{"compound": "ZrIn2Al", "space_group": "I4/mmm", "system": "(100) surface, 8.2 Å film", "method": "SCAN+rVV10", "remark": "doubtful", "near-Fermi-level density of states (DOS, window half-width ≈ 0.2 eV) [states/eV per atom]": 0.690}
{"compound": "hexagonal Co3Ni", "space_group": "P63/mmc, no. 194", "method": "vdW-DF-cx", "near-Fermi-level density of states (DOS, window half-width ≈ 0.2 eV) [states/eV per atom]": 0.690, "DOS spin polarization near E_F [%]": -54.46, "highest spin moment of any atom [μ_B]": 1.602}
{"compound": "orthorhombic Pt5Rh", "space_group": "Cmmm, no. 65", "system": "(100) face, 7.8 Å thick film", "method": "HSE", "near-Fermi-level density of states (DOS, window half-width ≈ 0.2 eV) [states/eV per atom]": 1.024}
{"compound": "AgCu2Al2", "space_group": "P4/mbm", "system": "(100) surface, 10.7 Å film", "method": "r²SCAN", "near-Fermi-level density of states (DOS, window half-width ≈ 0.2 eV) [states/eV per atom]": 0.218}
{"compound": "hexagonal AsC2Hf4Sb", "space_group": "P-6m2, no. 187", "system": "(11-20) face, 5.1 Å thick film", "method": "r²SCAN+D3(BJ)-ATM", "near-Fermi-level density of states (DOS, window half-width ≈ 0.2 eV) [states/eV per atom]": 0.318}
{"compound": "tetragonal ordered Ta1.5Nb0.5Mo", "space_group": "P4/mmm, no. 123", "system": "(110) face, 9.1 Å thick film", "method": "r²SCAN+SOC", "near-Fermi-level density of states (DOS, window half-width ≈ 0.2 eV) [states/eV per atom]": 0.936}
{"compound": "ZrRuAl", "space_group": "P-62m", "method": "GGA-PBEsol", "near-Fermi-level density of states (DOS, window half-width ≈ 0.2 eV) [states/eV per atom]": 0.751, "polycrystalline shear modulus in the Voigt-Reuss-Hill approximation [GPa]": 56.87, "Young's modulus (Voigt–Reuss–Hill average) [GPa]": 152.9, "c11 [GPa]": 239.6, "c12 [GPa]": 146.1, "c13 [GPa]": 126.8}
{"compound": "rhombohedral Br2La", "space_group": "R3m, no. 160", "system": "isolated sheet, thickness 1 layer", "method": "vdW-DF-C09", "near-Fermi-level density of states (DOS, window half-width ≈ 0.2 eV) [states/eV per atom]": 1.424}
{"compound": "monoclinic AuPd4Sn", "space_group": "C2/m, no. 12", "system": "(110) face, 3.6 Å thick film", "method": "r²SCAN", "near-Fermi-level density of states (DOS, window half-width ≈ 0.2 eV) [states/eV per atom]": 0.713}
{"compound": "tetragonal Sc5Se4Si", "space_group": "I4/m, no. 87", "system": "(100) face, 12.8 Å thick film", "method": "GGA-PBEsol", "near-Fermi-level density of states (DOS, window half-width ≈ 0.2 eV) [states/eV per atom]": 0.559}
{"compound": "tetragonal AgAl4", "space_group": "I4/mmm, no. 139", "system": "(101) face, 11.4 Å thick film", "method": "GGA-PBEsol", "remark": "doubtful", "near-Fermi-level density of states (DOS, window half-width ≈ 0.2 eV) [states/eV per atom]": 0.440}
{"compound": "Ir3Rh", "system": "slab model of the (111) surface, roughly 9 Å in thickness, outermost Rh sites occupied by Zr", "method": "r²SCAN", "remark": "doubtful", "near-Fermi-level density of states (DOS, window half-width ≈ 0.2 eV) [states/eV per atom]": 0.836}
{"compound": "Bi2GaIn6", "system": "slab model of the (001) surface, ca. 8 Å thick, in the ordered crystal's own setting", "method": "N12-SX", "near-Fermi-level density of states (DOS, window half-width ≈ 0.2 eV) [states/eV per atom]": 0.401}
{"compound": "tetragonal AuIn2Pd", "space_group": "P4/mmm, no. 123", "system": "(110) face, 4.7 Å thick film", "method": "BEEF-vdW", "remark": "doubtful: the k-mesh, or the interpolation on it, may be too coarse", "near-Fermi-level density of states (DOS, window half-width ≈ 0.2 eV) [states/eV per atom]": 0.303}
{"compound": "hexagonal Ca2Ga6La", "space_group": "P6/mmm, no. 191", "system": "(10-10) face, 19.1 Å thick film", "method": "GGA-PBEsol", "near-Fermi-level density of states (DOS, window half-width ≈ 0.2 eV) [states/eV per atom]": 0.717}
{"compound": "AlGa2Mg3", "system": "slab model of the (010) surface, approximately 7 Å in thickness, {001}-oriented in the parent tetragonal frame, silver in place of the outermost magnesium", "method": "r²SCAN", "near-Fermi-level density of states (DOS, window half-width ≈ 0.2 eV) [states/eV per atom]": 0.464}
{"compound": "Au5Zn2", "space_group": "C2/c", "system": "(100) surface, 12.7 Å film", "method": "HSE", "near-Fermi-level density of states (DOS, window half-width ≈ 0.2 eV) [states/eV per atom]": 0.293}
{"compound": "tetragonal MoNb3Ru2", "space_group": "P4/mmm, no. 123", "system": "(110) face, 9.0 Å thick film", "method": "rev-vdW-DF2", "remark": "doubtful", "near-Fermi-level density of states (DOS, window half-width ≈ 0.2 eV) [states/eV per atom]": 0.882}
{"compound": "hexagonal Ga5Sr", "space_group": "P6/mmm, no. 191", "system": "(11-20) face, 6.8 Å thick film", "method": "HSE", "near-Fermi-level density of states (DOS, window half-width ≈ 0.2 eV) [states/eV per atom]": 0.235}
{"compound": "YbIn3", "space_group": "Pm-3m", "system": "(111) surface, 5.3 Å film", "method": "r²SCAN+SOC", "remark": "doubtful", "near-Fermi-level density of states (DOS, window half-width ≈ 0.2 eV) [states/eV per atom]": 1.511}
{"compound": "Al4Rh5Zr", "system": "slab model of the (101) surface, ca. 9 Å thick, in the ordered crystal's own setting", "method": "optPBE-vdW", "near-Fermi-level density of states (DOS, window half-width ≈ 0.2 eV) [states/eV per atom]": 0.429}
{"compound": "HfTaC2", "space_group": "P4/nmm", "method": "GGA-PBEsol", "near-Fermi-level density of states (DOS, window half-width ≈ 0.2 eV) [states/eV per atom]": 0.267}
{"compound": "Ag2In5Sr", "system": "slab model of the (010) surface, ~12 Å thick, indexed on the ordered crystal's axes, outermost In replaced by Pb", "method": "HSE", "near-Fermi-level density of states (DOS, window half-width ≈ 0.2 eV) [states/eV per atom]": 0.373}
{"compound": "hexagonal AsOsZr", "space_group": "P-62m, no. 189", "system": "(10-10) face, 11.3 Å thick film", "method": "rev-vdW-DF2", "near-Fermi-level density of states (DOS, window half-width ≈ 0.2 eV) [states/eV per atom]": 0.532}